Simulation summary

Al6Ga2N4Sb3As (Cm); PBEsol; unit-cell edge length a 12.88 Å; length of lattice vector b 8.199 Å; lattice parameter c 6.251 Å; density 4.573 g cm⁻³; average nearest-neighbor distance ⟨dNN⟩ 2.136 Å; conventional-cell β 118.6 degrees
In2Zr2Se3S3 (Pm), +3% biaxial strain in the (001) plane; HSE06; D(E) averaged from about 0.2 eV below to about 0.2 eV above EF 0.586 states/eV per atom; E_strain 9.482 meV atom⁻¹; ⟨σ∥⟩ (tension positive) 0.448 GPa
Cd3SnSi2O8 (C2/m); r2SCAN; strong-absorption onset (α = 10 μm⁻¹) 2.316 eV; reflectivity R(λ = 589 nm) 17.89 %; n at 589 nm 2.466; extinction coefficient κ (λ = 589 nm) 0.016; n at 193 nm 1.739; extinction coefficient κ (λ = 193 nm) 0.828
TiZrRb4P4 (I222); PBEsol; atomic volume 32.2 Å³/atom
ZnCd5S3Se3 (P3m1), (10-10) in-plane biaxial strain of -1.5%; AM05; calculated E_gap 0.84 eV
W5Ti4 (I4/mmm), +3.6% axial strain in the [100] direction; HSE06; atomic volume 16.3 Å³/atom
C8H20Cu2I2N4S4 (P-1), (010) in-plane biaxial strain of +0.75%; rVV10 (remark: doubtful: the cell isn't fully relaxed); E_strain 0.149 meV atom⁻¹; ⟨σ∥⟩ (tension positive) 0.116 GPa
AgZnNbO4 (I-4), -1.5% biaxial strain in the (001) plane; PBEsol; effective mass of electrons 0.61 m_e
K2MgC2O6 (R-3m); HSE06@PBE; calculated E_gap 6.24 eV
SnMgO2 (Imma); LDA; calculated E_gap 1.60 eV
POF (P21), +3.6% uniaxial strain along [001], other dimensions held; HSE06+BSE; exciton binding energy (lowest direct state) 1.679 eV; lowest bright exciton energy 3.987 eV; real part of the complex refractive index at 589 nm with excitonic effects 1.787
MgB2GeO6 (R-3); r2SCAN; calculated E_gap 5.33 eV